Pd₅SrP₃ (Cmcm, orthorhombic) | DFT (r2SCAN) | calculated band-gap energy: 0.0 eV
ScBa₂GeS₅ (Cmc2₁, orthorhombic) | hybrid DFT (HSE06) | calculated band-gap energy: 0.0 eV
Mn₂AtCl₃ (P-3m1, trigonal) | hybrid DFT (HSE06) | calculated band-gap energy: 3.4 eV
CaTl₂O₂ (R-3m, rhombohedral) | hybrid DFT (HSE06) | calculated band-gap energy: 2.3 eV